First-principles data

V<sub>Co</sub><sup>×</sup> (13-fold site) in NiPtCo<sub>2</sub>Fe<sub>2</sub> in No. 99 (cell size N<sub>atoms</sub> = 24) was studied in GGA-PBE, where its mean outward relaxation of the nearest neighbours around the defect equals -0.048 Å and its largest displacement of a host atom equals 0.080 Å.
Ru<sub>Pt</sub><sup>×</sup> in PtRu<sub>3</sub> in No. 221 (cell size N<sub>atoms</sub> = 32) was studied in GGA-PBEsol, where its mean outward relaxation of the nearest neighbours around the defect equals -0.022 Å and its largest displacement of a host atom equals 0.022 Å.
V<sub>Li</sub><sup>×</sup> in NbTaLi<sub>2</sub>O<sub>6</sub> in No. 38 (cell size N<sub>atoms</sub> = 30) was studied in GGA-PBE, where its mean outward relaxation of the nearest neighbours around the defect equals 0.164 Å and its largest displacement of a host atom equals 0.269 Å.
Within GGA-PBEsol, a neutral Cu vacancy in WMoCuAl5 in P4/mmm (32-atom cell) is found to have a mean outward relaxation of the nearest neighbours around the defect of -0.016 Å and a largest displacement of a host atom of 0.021 Å.
Within GGA-PBE, V<sub>N</sub><sup>×</sup> (site 3 of 3) in AlGa<sub>3</sub>N<sub>3</sub>As in No. 156 (cell size N<sub>atoms</sub> = 32) is found to have a mean outward relaxation of the nearest neighbours around the defect of -0.244 Å and a largest displacement of a host atom of 0.945 Å.
V<sub>Na</sub><sup>×</sup> in MnNaO<sub>2</sub> in No. 2 (cell size N<sub>atoms</sub> = 24) was studied in GGA-PBEsol, where its mean outward relaxation of the nearest neighbours around the defect equals 0.165 Å and its largest displacement of a host atom equals 0.429 Å.
Within PBE+D3(BJ), a neutral Sn-on-Ti antisite in TiSnS3Se in P3m1 (24-atom cell) is found to have a mean outward relaxation of the nearest neighbours around the defect of 0.109 Å and a largest displacement of a host atom of 0.192 Å.
V<sub>O</sub><sup>×</sup> (next to 1 Nb and 1 Ti) in TiNbBa<sub>2</sub>O<sub>6</sub> in No. 123 (cell size N<sub>atoms</sub> = 30) was studied in GGA-PBEsol, where its mean outward relaxation of the nearest neighbours around the defect equals 0.057 Å and its largest displacement of a host atom equals 0.069 Å.